- Ta$_{2}$WC$_{3}$ [I4/mmm], (001) surface, d$_{slab}$ = 6.6 Å: r2SCAN specific surface energy 1.50 J m⁻²
- ScNi, film with its surfaces parallel to the (110) planes, roughly 9 Å in thickness, outermost Ni sites occupied by Pd: HSE06 computed energy gap 0.00 eV
- Zr$_{2}$TiN [P6$_{3}$/mmc], (10$\bar{1}$0) surface, d$_{slab}$ = 11.0 Å: LDA N(E) within ~0.2 eV of E$_{F}$ 1.311 states/eV per atom
- Ta$_{6}$CrRu [I4/mmm], (100) surface, d$_{slab}$ = 11.2 Å: HSE06 N(E) within ~0.2 eV of E$_{F}$ 0.696 states/eV per atom
- demicheleite-(Cl) (BiSCl), germanium substituting for bismuth, 1 out of 8: HSE06+D3(BJ) computed energy of the lowest unoccupied state relative to the highest occupied state 1.421 eV, total magnetization of the cell 1 Bohr magnetons, maximum local spin moment 0.297 Bohr magnetons
- Fr2Se [Fm-3m], (110) surface, 8.9 Å film: GAM E$_{vac}$ − E$_{VBM}$ 2.95 eV
- Eu$_{2}$O$_{2}$S [P$\bar{3}$m1], (10$\bar{1}$1) surface, d$_{slab}$ = 5.9 Å: PBEsol N(E) within ~0.2 eV of E$_{F}$ 1.405 states/eV per atom, spin polarization near the Fermi level 99.97 %, maximum local spin moment 6.138 Bohr magnetons
- SrPdCuGe2 [I-4m2]: HSE12 computed energy gap 0.00 eV
- Sr$_{2}$AuIn$_{3}$ [Cm], neutral vacant indium site (site 2 of 3), supercell of 24 atoms: HSE06 N(E) within ~0.4 eV of E$_{F}$ 0.444 states/eV per atom
- PtNi$_{2}$Si$_{3}$ [R3m], neutral antisite silicon on the platinum sublattice, supercell of 24 atoms: r2SCAN mean outward displacement of first-shell atoms from the defect site -0.058 Å, maximum host-atom displacement 0.305 Å
- Y4InSe3 [I4/mmm], (100) surface, 5.8 Å film: HSE06 computed energy gap 0.00 eV
- TaMoReS$_{6}$ [Cm], 2D slab, thickness 1 layer: r²SCAN+D3(BJ) energy of cleavage 0.44 J m⁻²
- TiTa$_{2}$WN$_{4}$ [P3m1], niobium substituting for tantalum (site 1 of 2), 1 out of 8: HISS N(E) within ~0.4 eV of E$_{F}$ 0.152 states/eV per atom
- FePt$_{3}$Ni$_{4}$ [Immm], (010) surface, d$_{slab}$ = 7.5 Å: r²SCAN+rVV10 WF 5.14 eV
- Hf6MnAsP [P-6]: MACE-MPA-0 (machine-learned potential) VRH shear modulus G 53.29 GPa, VRH-averaged elastic modulus E 141.8 GPa, highest zone-center phonon frequency of the computed cell 209.3 1/cm, ΔH$_{mix}$ relative to Hf$_{6}$MnAs$_{2}$ (P$\bar{6}$2m) and Hf$_{6}$MnP$_{2}$ (P$\bar{6}$2m) -1.454 meV/atom, Poisson's ratio ν$_{H}$ in the Hill approximation 0.331, polycrystalline P-wave velocity 4.132 km/s
- TiAgZn$_{6}$ [P4/mmm], gold substituting for zinc (next to 2 Ag, 2 Ti and 8 Zn), 1 out of 24: r²SCAN+SOC (remark: doubtful: it includes the strain energy of another functional's geometry) substitutional energy -0.53 eV